Within r²SCAN, FeRu3Ga2 [#123] is found to have a largest local spin moment inside an integration sphere of 3.08 μB.